Computed values

At the WC level, a free-standing 2D crystal of Cl5Cr2I (remark: doubtful: it includes the strain energy of another functional's geometry) shows an energy of mixing from CrCl3 and CrI3 as such sheets of 11.64 meV/atom. At the GGA-PBE level, a sheet of Cr2I5Cl (remark: doubtful: the cell and its end members may not have kept one structure) shows an energy of mixing from CrCl3 and CrI3 as such sheets of 9.452 meV/atom. According to r2SCAN meta-GGA, a sheet of CrI2Cl (remark: doubtful: it includes the strain energy of another functional's geometry) has an energy of mixing from CrCl3 and CrI3 as such sheets of 19.54 meV/atom.